Calculated properties

formula & system & method & remark & result \\
\hline
amorphous TiO2 with 4.1 OH per 100 Å² of surface & reaction O-H* + HfCpCl3 → O-Hf(C5H5)Cl2* + HCl (HfCpCl3 = trichloro(cyclopentadienyl)hafnium), A = 1.46 nm², P = 10 Pa & transition-state theory on ωB97M-V//r2SCAN+rVV10 & not checked against measurements; one patch of a glass that a learned potential made; with estimated vibrations & Arrhenius activation energy of desorption of the gaseous product (250 °C) 0.53 eV; log10 of the rate constant of desorption of the gaseous product in s⁻¹ (250 °C) 10.9 \\
Cl-terminated Si(100)-(2×1), one Cl per surface dimer atom & reaction SnCl4 → SnCl3* + Cl* (opening one of the surface's Si-Si bonds), in-plane cell area 1.18 nm² & rev-vdW-DF2//r2SCAN+rVV10 & not checked against measurements & reaction energy (from the separated reactants to the adsorbed products) 1.18 eV \\